Calculated properties

When vanadium diffusing interstitially in c-BN (path: the lowest for long-range travel, charge +2) is calculated with r2SCAN (remark: a change of spin could lower the barrier; a rival form or path lies close; a doubtful electronic state; it may have changed its form; not checked against measurements), the lowest migration barrier over all orientations under -2% biaxial strain in the (001) plane is 1.974 eV and the migration energy at +1% strain under uniaxial stress along [110], most favorable orientation is 2.268 eV.